Computed values

Crystal & Space group & System & Method & Remark & Phonon frequency at 50% thermal conductivity accumulation [THz] & Phonon mean free path at 50% cumulative thermal conductivity [nm] \\
\hline
indium monoarsenide & - & Mg$_{i}$, charge +2, no free-carrier scattering, 1e20 defects/cm³, 300 K, relaxation-time approximation & HSE06 (partly with r2SCAN force constants) + T-matrix and Boltzmann transport & the same calculation in r2SCAN missed its lab check on dopants that give free carriers; the defect's scattering is probably a little low & 0.98 & 520 \\
zinc-blende Ge$_{0.5}$Si$_{0.5}$ & F$\bar{4}$3m, cubic & Fe$_{Si}$, ordered model, charge -2, 4 unpaired electrons, no free-carrier scattering, 1e20 defects/cm³, 300 K, relaxation-time approximation & HSE06 (partly with r2SCAN force constants) + T-matrix and Boltzmann transport & the same calculation in r2SCAN missed its lab check on dopants that give free carriers; leaves out scattering by the defect's spin or reorientation; the real, disordered material conducts heat much less well & 1.4 & 870 \\
gallium mononitride & - & Pt$_{Ga}$, charge -1, 2 unpaired electrons, no free-carrier scattering, 1e20 defects/cm³, 300 K, relaxation-time approximation & PBEsol (partly with r2SCAN force constants) + T-matrix and Boltzmann transport & the same calculation in r2SCAN missed its lab check on dopants that give free carriers; the defect's scattering is probably a little low; leaves out scattering by the defect's spin or reorientation & 4.4 & 90 \\
zinc monoselenide & - & Si$_{Zn}$, charge +2, no free-carrier scattering, 1e20 defects/cm³, 300 K, relaxation-time approximation & r2SCAN + T-matrix and Boltzmann transport & this method missed its lab check on dopants that give free carriers; the defect's scattering is probably a little low & 1.2 & 180 \\
monoclinic gallia & - & W$_{Ga}$, octahedral Ga site, charge +2, 1 unpaired electron, no free-carrier scattering, 1e20 defects/cm³, 300 K, relaxation-time approximation & PBEsol (partly with r2SCAN force constants) + T-matrix and Boltzmann transport & the same calculation in r2SCAN missed its lab check on dopants that give free carriers; the defect's scattering is probably a little low; leaves out scattering by the defect's spin or reorientation & 2.0 & 64 \\